Computed values

Sn3Ti5O (space group P63/mcm) was studied in r2SCAN, where its mean net atomic charge of Ti from Bader analysis equals 1.17 e, its mean net atomic charge of Sn from Bader analysis equals -1.47 e and its mean net atomic charge of O from Bader analysis equals -1.44 e.
Within r2SCAN, Cu2LaBaAs2 (space group P-3m1) (remark: metallic, and in good metals electrons carry most of the heat) is found to have an electronic thermal conductivity κe at 300 K estimated using the Wiedemann-Franz law of 7.4 W/m-K, a ratio of bulk to shear moduli (K/G) of 1.62, a longitudinal speed of sound of 4.49 km/s, a transverse acoustic velocity of 2.62 km/s, a vm of 2.90 km/s, a θ_Debye of 303 K and a κph,min of 0.66 W/m-K.
Within r2SCAN, Fe5Y2B4 (space group Fmmm) is found to have an Im ε_inter at ħω = 0.5 eV of 36, an Im ε_inter at ħω = 0.75 eV of 37, an Im ε_inter at ħω = 1 eV of 31, an Im ε_inter at ħω = 1.25 eV of 26, an Im ε_inter at ħω = 1.5 eV of 22 and an Im ε_inter at ħω = 2 eV of 16.
Within r2SCAN+rVV10, AlY2Te (space group Cmcm) is found to have a stiffness matrix element C11 of 105 GPa, a stiffness matrix element C12 of 38.9 GPa, a stiffness matrix element C13 of 54.0 GPa, a stiffness matrix element C22 of 134 GPa, a stiffness matrix element C23 of 33.6 GPa and a stiffness matrix element C33 of 109 GPa.
Within r2SCAN, SrNi3Zn9 (space group C2/m) is found to have a width of the hyperbolic region of 0.00 eV and a mean imaginary part of the interband dielectric function from 800 to 2500 nm of 45.
Within r2SCAN, Zr3MgP4 (space group P2/c) is found to have a Fermi-level density of states of 0.36 per eV per atom.
W4SrO12 (space group Im-3m) was studied in r2SCAN+U, where its Im ε_inter at ħω = 3 eV equals 0.03 and its Im ε_inter at ħω = 5 eV equals 6.1.
KCaAsO4·8H2O (space group Amm2) was studied in r2SCAN, where its Eg (r2SCAN, no SOC) equals 5.14 eV.
Cu2ScY (space group P4/mmm) was studied in r2SCAN, where its 4d-projected electron count per Y site in the occupied bands equals 2.3, its occupied Y 4d band center relative to the Fermi level equals -1.93 eV, its 3d-projected electron count per Sc site in the occupied bands equals 1.9, its occupied Sc 3d band center relative to the Fermi level equals -1.88 eV, its 3d-projected electron count per Cu site in the occupied bands equals 9.7 and its occupied Cu 3d band center relative to the Fermi level equals -3.25 eV.
Within r2SCAN+rVV10, Y6GeSb3Se2 (space group C2/m) is found to have a mean net atomic charge of Y from Bader analysis of 1.74 e, a mean net atomic charge of Ge from Bader analysis of -2.12 e, a mean net atomic charge of Sb from Bader analysis of -1.77 e and a mean net atomic charge of Se from Bader analysis of -1.52 e.
Within r2SCAN+U, NiCuBiO4 (space group Imma) is found to have a 6s-projected local density of states at the Fermi level per eV per bismuth atom of 0.002, a 6p-projected local density of states at the Fermi level per eV per bismuth atom of 0.001, a 3d-projected local density of states at the Fermi level per eV per copper atom of 0.39, a 3d-projected local density of states at the Fermi level per eV per nickel atom of 0.011 and a 2p-projected local density of states at the Fermi level per eV per oxygen atom of 0.036.
Within r2SCAN+rVV10, C12H12N4NiO4 (space group Fddd) is found to have a V/N of 9.9 Å³/atom.